formula; space group; method; remark; result
Na2TlCl3; Immm; AK13; doubtful; hole mass (harmonic mean over directions) 1.058 m_e
MgSn2 intermetallic; No. 155; PET-OMAD-S (machine-learned potential); -; volume 24.5 Å³ per atom